Calculated properties

Crystal	Space group	System	Functional	Electronic DOS in a window of about ±0.2 eV centered on the Fermi energy [states/eV per atom]
V3Te2	I4/mmm	sheet, 2 layers	HISS+SOC	0.382